Computed values

1. Mo3Mg2O8 (space group P63mc): r²SCAN+U 298 K rms displacement ⟨u_c²⟩^(1/2) of magnesium atoms 0.066 Å, Mg RMS displacement ⊥ c at 298 K 0.071 Å, 298 K rms displacement ⟨u_c²⟩^(1/2) of molybdenum atoms 0.056 Å, Mo RMS displacement ⊥ c at 298 K 0.051 Å, 298 K rms displacement ⟨u_c²⟩^(1/2) of oxygen atoms 0.070 Å, O RMS displacement ⊥ c at 298 K 0.068 Å